Task: estimate the r2SCAN+rVV10 result for a C atom (in C4H11O2Si; bonded to 3 H and C) of the adsorbed product of the step O-Si(nPr)(OMe)2* + H2O → O-Si(nPr)(OH)(OMe)* + MeOH (earlier: Si(nPr)(OMe)3 binds at O-H and loses OMe as MeOH) on amorphous SiO2 surface with OH at an areal density of 4.1 nm⁻² (adsorbed at a surface density of 0.69 × 10¹⁴ per cm²) (remark: one small patch, and a learned potential made the glass; the surface is metastable, as it has a lower form; the product may have lower forms).
Answer: r(C-H) 1.09 Å, carbon–carbon bond length 1.52 Å and z coordinate relative to the highest non-hydrogen atom of the slab without adsorbate -0.6 Å